{"compound": "W3N2", "space_group": "R-3m, No. 166", "method": "vdW-DF-cx", "net magnetic moment [μB/atom]": 0.00}
{"compound": "La2NiH6", "space_group": "I4/mmm, No. 139", "method": "HSE06", "net magnetic moment [μB/atom]": 0.00}
{"compound": "TiPo2O6", "space_group": "Pbcn, No. 60", "method": "HSE06", "net magnetic moment [μB/atom]": 0.00}
{"compound": "BeSnTe2", "space_group": "I-42d", "method": "HSE06+D3", "net magnetic moment [μB/atom]": 0.00}